PBEsol with a finer k-mesh on r2SCAN+rVV10 geometries predicts that a KNbO3(001) thin-film capacitor (polar tetragonal P4mm phase) with TiN(001) electrodes at zero bias (short circuit) (17 cation planes thick, ending in KO, rock-salt TiN strained to fit the film, abrupt single-domain model, polarity named as it started) (remark: the same calculation in HSE06 missed its lab check; the electrode is strained by up to 6.0%; the film lost most of its polarization as it relaxed; carriers spilled into the film in r2SCAN+rVV10, so barriers and fields reflect a pinned band edge, not the interface; rough, as the potential in the film isn't linear) has an n-type SBH (polarization away from the interface) of -0.43 eV, an electron barrier height for polarization directed toward the interface of -0.46 eV, a p-type Schottky barrier with polarisation pointing away from the interface of 1.95 eV and an EF − EV at the interface that the polarisation points towards of 1.98 eV.

r2SCAN on HSE06 geometries predicts that interstitial O in bixbyite Y2O3 (charge +1, spin 1/2, about C1 symmetry, nucleus: O with 4 Y at 2.22 to 2.33 Å, 2.94 Å from the atom with the most spin) (remark: in a test radical the isotropic part was over 25% off the all-electron value) has a Fermi contact hyperfine coupling a_iso of ¹⁷O of -5.37 MHz and an anisotropic ¹⁷O hyperfine coupling constant b (A∥ = a + 2b) of -5.05 MHz.

ωB97M-V/SMD//B3LYP-D4 gives the aqueous cleavage of the Sb-O bond of Sb(OH)2-OSb(OH)2 (a cluster model of the native oxide of a III-V compound of Sb) by H3PO4 (3 extra explicit H2O, [etchant] = 1 M, associative pathway) (remark: this method missed its lab check; no saddle was found, so a constrained structure stands in for it) a second-step (Sb–O bond scission) transition-state electronic energy relative to the reactants at infinite separation of -55.8 kJ mol⁻¹.

HSE06 (relaxed in HSE06) gives interstitial hydrogen in amorphous indium zinc oxide (In:Zn = 1:3) (sample #3 (153 atoms), Fermi level at the CBM, relative to ½H2) (remark: a learned potential made the glass; the activation energy is too high, to judge by measurements) an E_f + Em (lowest formation energy, long-range migration barrier), q = +1 of -0.11 eV.